Calculated properties

According to HSE06 hybrid DFT, TiZr₂MoN₄ [P3m1] has a computed energy band gap of 0.00 eV.

Measurements on Cu0.75Ni0.25 (alloy, Fm-3m) find a band gap of 0 eV (metallic, no gap). At the r2SCAN meta-GGA level, NiCu3 [Cmmm] shows a computed energy band gap of 0.00 eV.

At the DFT-LDA level, Al₃P₂As [I4̄m2] (at 2 GPa) shows a computed energy band gap of 1.34 eV.

According to r2SCAN+D3(BJ), RbAlTe₂ [C2/c] (at the lattice parameters of CsAlTe₂) has a computed energy band gap of 2.19 eV.

According to HSE12s, YIrAl₂ [Cmcm] has a computed energy band gap of 0.00 eV.

At the HSEsol level, Zr₂InAs [R3m] shows a computed energy band gap of 0.00 eV.

Measurements on InP (F-43m) find a band gap of 1.35 eV (300 K). According to r2SCANh, InP [P42/mnm] has a computed energy band gap of 1.68 eV.

At the HSE06 hybrid DFT level, ScCoC₂ [Amm2] shows a computed energy band gap of 0.00 eV.

According to PBEsol+DMFT, Rh₂ZnGe [Fm3̄m] has a computed energy band gap of 0.00 eV.

At the r2SCAN meta-GGA level, HfIrCu [Cmcm] (biaxially strained by +1.6% in the (010) plane, cell otherwise fixed) shows a computed energy band gap of 0.00 eV.

According to DFT-LDA, KNaPbHgCl₆ [R3] has a computed energy band gap of 1.97 eV.

According to r2SCAN meta-GGA, HfTiC₂ [Pmmn] has a computed energy band gap of 0.00 eV.

According to HISS, MoCu6Al [P4/mmm] (on the lattice of MoNi6Al) has a computed energy band gap of 0.00 eV.

At the rVV10 level, GaBiS [C2/m] shows a computed energy band gap of 0.00 eV.

According to LDA (VWN), Cs₂KSc₃Te₆ [C2/m] has a computed energy band gap of 0.75 eV.

At the TASK level, Ti₂Si₅C₇ [R3m] shows a computed energy band gap of 1.57 eV.